| compound | symmetry | functional | result |
|---|---|---|---|
| PbInNbS2 | Amm2 | DFT-PBEsol | ΔH_f -0.76 eV per atom |
| RbMoSbO6 | Ima2, No. 46 | at 0 K, r2SCAN | maximum r_ij^S 8.09 pm/V; clamped (n³r)_max 61.8 pm/V; highest ratio of constant-strain n³r to relative permittivity along the field 4.05 pm/V |
| Ba4Mg3Sn20 | R3m, No. 160 | DFT-r2SCAN | calculated VBM–CBM gap 0.00 eV |
| Cu6S5 | R-3 | DFT-r2SCAN | volume 16.8 Å3/atom |